| formula | system | method | remark | result |
|---|---|---|---|---|
| bare (0001) face of ruthenium | reaction HfI4 → HfI3* + I* at a full inhibitor layer of pyridine (bound by pyridine → pyridine*; 2.5 per nm²), surface cell area 1.57 nm² | optB88-vdW//r2SCAN+rVV10 | not checked against measurements; the inhibitors move aside, over an unknown barrier | ΔE<sub>r</sub> for forming the adsorbed products from the non-interacting reactants -1.74 eV |
| reaction Rh(CH2CHCHCH2)(Cp)* → Rh(CH2CHCHCH)(Cp)* + H* on Rh(111) | - | RPBE//rev-vdW-DF2 | this method puts whole depositions too far uphill | reaction energy E<sub>rxn</sub>, non-interacting separate adsorbates -0.70 eV |